* c-Si, point defect Os$_{i}$, charge +1, spin 1/2, about D2d symmetry, nucleus: Si with 4 Si at 2.35 Å, 5.95 Å from the atom with the most spin, mean of 4 alike: r2SCAN on HSE06 geometries (remark: sensitive to the k-mesh; the isotropic part lacks core polarization) isotropic part of the ²⁹Si hyperfine tensor -9.14 MHz, anisotropic part b of the silicon-29 hyperfine interaction (where A∥ = a + 2b) -0.99 MHz
* 4H-SiC (P63mc), vacancy of Si next to interstitial F, 4H polytype, charge -1, spin 1, on the hexagonal site of Si, about Cs symmetry, nucleus: Si with 4 C at 1.82 to 1.90 Å, 1.82 Å from the atom with the most spin: PBEsol on HSE06 geometries (remark: the isotropic part lacks core polarization) isotropic part of the ²⁹Si hyperfine tensor 9.11 MHz, anisotropic part b of the silicon-29 hyperfine interaction (where A∥ = a + 2b) 0.15 MHz
* beta-Si3N4 (P63/m), Mg on Si's site, charge 0, spin 1, about Cs symmetry, nucleus: Si with 4 N at 1.72 to 1.74 Å, 1.74 Å from the atom with the most spin: DD-PBE0 on HSE06 geometries (remark: the isotropic part lacks core polarization) isotropic part of the ²⁹Si hyperfine tensor 14.2 MHz, anisotropic part b of the silicon-29 hyperfine interaction (where A∥ = a + 2b) -0.17 MHz
* low quartz (SiO$_{2}$), N$_{O}$–F$_{i}$ pair, charge +1, spin 1/2, about C1 symmetry, nucleus: Si with 3 O at 1.58 to 1.59 Å and 1 N at 1.85 Å, 1.85 Å from the atom with the most spin: PBEsol on HSE06 geometries (remark: the isotropic part lacks core polarization) isotropic part of the ²⁹Si hyperfine tensor 20.5 MHz, anisotropic part b of the silicon-29 hyperfine interaction (where A∥ = a + 2b) 0.11 MHz
* Si$_{2}$N$_{2}$O (#36), C$_{N}$–C$_{N}$ pair, charge +1, spin 1/2, about C1 symmetry, nucleus: Si with 1 O at 1.62 Å, 2 N at 1.71 to 1.72 Å and 1 C at 1.83 Å, 1.83 Å from the atom with the most spin: HSE06 (remark: this charge is never the stable one; the isotropic part lacks core polarization) isotropic part of the ²⁹Si hyperfine tensor 26.9 MHz, anisotropic part b of the silicon-29 hyperfine interaction (where A∥ = a + 2b) -1.14 MHz
* zinc-blende SiGe, v$_{Si}$–H$_{i}$ pair, an ordered alloy, charge -2, spin 1/2, about Cs symmetry, nucleus: Si with 4 Ge at 2.40 Å, 6.22 Å from the atom with the most spin, mean of 2 alike: DD-PBE0 on HSE06 geometries (remark: the isotropic part lacks core polarization) isotropic part of the ²⁹Si hyperfine tensor -7.02 MHz, anisotropic part b of the silicon-29 hyperfine interaction (where A∥ = a + 2b) -0.99 MHz
* HfSiO4 (I41/amd), vacancy of Hf, charge +1, spin 1/2, about C1 symmetry, nucleus: Si with 4 O at 1.62 to 1.63 Å, 3.43 Å from the atom with the most spin: r2SCAN on HSE06 geometries (remark: the state is in doubt; the isotropic part lacks core polarization) isotropic part of the ²⁹Si hyperfine tensor 2.08 MHz, anisotropic part b of the silicon-29 hyperfine interaction (where A∥ = a + 2b) -0.34 MHz
* indium gallium zinc oxide InGaZnO$_{4}$ (#10), Si$_{Ga}$–F$_{i}$ pair, Ga and Zn ordered in rows, charge +1, spin 1/2, about C1 symmetry, nucleus: Si with 4 O at 1.64 to 1.68 Å, part of the defect, 4.23 Å from the atom with the most spin: r2SCAN on HSE06 geometries (remark: a lower, rearranged state exists; the isotropic part lacks core polarization) isotropic part of the ²⁹Si hyperfine tensor 0.33 MHz, anisotropic part b of the silicon-29 hyperfine interaction (where A∥ = a + 2b) -0.14 MHz